First-principles data

According to PBEsol, the band of the umbrella of CH3 bonded to N (6 modes per cell) at the reacting site after the step Zn-O-H* + Hf(NMe2)4 → Zn-O-Hf(NMe2)3* + HNMe2 (earlier: ZnMe2 binds at O-H and loses Me as CH4, then H2O replaces the grafted group's Me with OH, releasing CH4) on hydroxylated α-cristobalite SiO2(101) (single silanols, 4.9 OH/nm²) (lateral cell size 1.6 nm²) (remark: such values missed their lab check in r2SCAN+rVV10; the product may have lower forms) has an ω_harm (intensity-weighted mean) of 1389 cm-1.
At the rev-vdW-DF2//r2SCAN+rVV10 level, the reaction Br(g) → Br(surface) on initially bare CoSi2(111), ending in a Si-Co-Si trilayer, after adsorbing 0.9 Br per nm² (1.10 nm² cell) (remark: not checked against measurements) shows an integral reaction energy at this coverage, averaged from zero coverage of -2.87 eV.
At the LDA level, polar orthorhombic (Pca21) ZrO2 with Zn on 3.12% of the cation sites and compensating vacancies on 1.56% of the O sites ((001) film at 0% biaxial strain, one quasi-random Zr31ZnO63 cell, lowest unconstrained path found for polarization reversal in 32 formula units) (remark: not checked against measurements) shows a polarisation switching barrier of 22.0 meV per formula unit.
At the r2SCAN level, an In atom (bonded to 5 O; 3.93 Å from the defect) at interstitial H (charge -1; as a hydroxyl; nearest metals In at 2.5 Å, In at 2.6 Å, In at 2.8 Å, In at 3.0 Å and In at 3.3 Å) in amorphous ternary oxide containing indium and gallium in a mole ratio of 3 to 1 (remark: not checked against measurements; a learned potential made the glass; it may ionize in a larger cell; metals trap two of the electrons, and in HSE06 such forms are almost never as stable as charge +1; without the cell's charged background, about 0.2 eV higher per unit of positive charge; with the core hole its sign may differ) shows an In 1s binding energy shift without final-state effects, relative to the In average in the defect-free film of -0.10 eV and an initial-state ΔBE(In 1s) vs. the same atom without the defect of -0.07 eV.
According to rev-vdW-DF2, Ta(HI)NI3_ad on N-term. ε-TaN(10-11) (remark: some starts fell apart, so it may be short-lived) has a shortest Ta–N bond length between adsorbate and surface of 2.05 Å.
According to RPBE//rev-vdW-DF2, the reaction AlI3* → AlI2* + I* on Al-terminated θ-CuAl2(001) precovered with 2.2 dmap per nm² (1.83 nm² cell, dmap: 1-dimethylamino-2-propoxide) (remark: the surface itself rearranges; any barrier to entering the layer is left out) has an E_TS − E(gas-phase reactant) of -0.08 eV.
At the PBE0-D3(BJ)//ωB97X-D3(BJ) level, the gas-phase reaction BHCl2 + H2 → BH2Cl + HCl (remark: the same calculation in ωB97M-V missed its lab check on activation energies) shows a 298 K activation enthalpy for the singlet channel measured from the separated-reactant asymptote of 123.0 kJ/mol.
According to RPBE, a 3-atom palladium nucleus on the clean RuAl(110) surface (minimum-energy configuration found, non-reacted with the surface) (remark: the same calculation in r2SCAN+rVV10 missed its lab check; this method wrongly makes the bulk metal magnetic) has an energy per atom relative to the bulk metal of -0.19 eV.
According to ωB97M-V/SMD//B3LYP-D4, Si-N bond breaking by acid hydrolysis (H3O⁺ in water, Si3N4 cluster model Si(NH2)3-NH2) (2 additional explicit water molecules, 1 M etchant, associative mechanism) (remark: this method missed its lab check) has a free energy of the pre-reaction complex with respect to the isolated reactants at 25 °C of -34.4 kJ/mol, a relative Gibbs energy of TS1 (Si-O formation, 25 °C, separated reactants taken as zero) of -22.3 kJ/mol, a relative free energy ΔG of the adduct IM1 at 25 °C (separated reactants taken as zero) of -33.1 kJ/mol, a ΔG(TS2, 3 H transfers) vs. separated reactants at 25 °C of -19.9 kJ/mol, a Gibbs free energy of the second intermediate (adduct) relative to the separated reactants at 25 °C of -103.6 kJ/mol and a Gibbs free energy change from the isolated reactants to transition state 3 (silicon–nitrogen bond scission) at 25 °C of -69.0 kJ/mol.
According to r2SCAN, a Zn atom (bonded to 4 O; 2.43 Å from the defect) at interstitial H (charge -1; as a hydroxyl; nearest metals Zn at 2.4 Å, Zn at 2.5 Å, Zn at 2.5 Å, Zn at 2.8 Å and Zn at 3.1 Å) in amorphous ternary oxide containing gallium and zinc in a mole ratio of 1 to 5 (remark: not checked against measurements; a learned potential made the glass; it may ionize in a larger cell; metals trap two of the electrons, and in HSE06 such forms are almost never as stable as charge +1; without the cell's charged background, about 0.2 eV higher per unit of positive charge; with the core hole its sign may differ) has a Zn 1s binding energy shift without final-state effects, relative to the Zn average in the defect-free film of -0.06 eV and an initial-state ΔBE(Zn 1s) vs. the same atom without the defect of 0.09 eV.
At the r2SCAN level, As on Si's site next to Cl on C's site in 4H-SiC in P63mc (4H polytype, charge +1, Cs symmetry, atom: the defect's Cl, with 3 Si and 1 As as neighbours) shows an Einstein wavenumber ν̃_E in the stiffest direction with the remaining atoms held fixed of 308 cm-1, a middle principal Einstein frequency of the atom with the rest of the lattice held fixed of 296 cm-1 and a lowest principal Einstein frequency of the atom with the rest of the lattice held fixed of 252 cm-1.
At the HSE06 level, Si dangling bond back-bonded to two Si and one O near the HfSiO4/Si(001) interface (0.7 Å into the Si from interface 1, the upper (001) face of Si against HfSiO4, total charge 0, reaction: Si-H + H′2 → Si-H′ + HH′) (remark: one path at one site in one model; the products have a lower arrangement; this method missed its lab check) shows a reverse activation energy of 1.91 eV and an energy change of the reaction (products minus reactants) of 0.16 eV.